Calculated properties

Compound, Symmetry, Case, measured, Method, Remark, Result
GaNb₃C₂, "P6₃/mmc, hexagonal", -, -, rVV10, -, volume 13.7 Å³ per atom
CoPtSe4, P2/m, -, -, hybrid DFT (HSE06), -, density of states within about 0.2 eV of the Fermi level 0.231 states/eV per atom
InCu₃Sb₂, "I4/mmm, tetragonal", -, -, WC, -, density of states within about 0.2 eV of the Fermi level 0.393 states/eV per atom
Ga₃BP₄, "Pmm2, orthorhombic", -, -, GFN1-xTB (tight binding), -, bulk modulus 81 GPa
R-Nb₂O₅, -, +2% uniaxial strain along [010], "unstrained Nb2O5 (B, C2/c): refractive index = 2.64 (at 632.8 nm)", DFT-PBEsol, -, lowest optical phonon at the zone centre (negative if imaginary) 120.9 cm⁻¹; mean electronic relative permittivity 5.278; long-wavelength refractive index (mean over directions) 2.297
Rh₃W, "I4/mmm, tetragonal", at 5 GPa, -, MACE-MPA-0 (machine-learned potential), without LO-TO splitting, highest zone-center phonon frequency 202 cm⁻¹
Ag₂CuSr₃As₃, "R32, rhombohedral", at 4 GPa, -, DFT (r2SCAN), without LO-TO splitting, highest zone-center phonon frequency 240 cm⁻¹
ScGaAlN3, P3m1, -1% uniaxial strain along [1-100], -, DFT-PBEsol, -, "energy relative to the unstrained cell 1.230 meV/atom; uniaxial stress, positive in tension -3.970 GPa"
Zn4S2SeTe, Pm, -0.8% uniaxial strain along [100], -, DFT-PBEsol, without LO-TO splitting, highest zone-center phonon frequency 316 cm⁻¹
Al₄Ga₂ZnLa, "P4/mmm, tetragonal", -, -, hybrid DFT (HSE06), -, volume 19.5 Å³ per atom
GaAgCuBO₄, "I4̄, tetragonal", -, -, DFT (r2SCAN), -, lowest optical phonon at the zone centre (negative if imaginary) -60.20 cm⁻¹
BaSrAl4O8, P1, -, -, MS0, -, formation energy -3.29 eV per atom
Lu₂Ba₃S₆, "I4/mmm, tetragonal", -, -, r2SCAN+D3(BJ), -, lowest optical phonon at the zone centre (negative if imaginary) 34.50 cm⁻¹; mean electronic relative permittivity 4.894; long-wavelength refractive index (mean over directions) 2.212
ordered Ba₀.₅Sr₁.₅Ag₂Se₃, "Cm, monoclinic", -, -, r2SCAN+D3(BJ)-ATM, doubtful: it includes the strain energy of another functional's geometry, energy of mixing from Ba2Ag2Se3 and Sr2Ag2Se3 in the C2/m structure -7.140 meV/atom
SnAgLa₂, "Fm3̄m, cubic", -, -, PET-OMat-S (machine-learned potential), -, volume 29.7 Å³ per atom
BaBi2Al2O7, R32, "+1.5% biaxial strain in the (0001) plane, other dimensions held", -, DFT (r2SCAN), -, "energy relative to the unstrained cell 3.982 meV/atom; mean in-plane stress, positive in tension 2.340 GPa"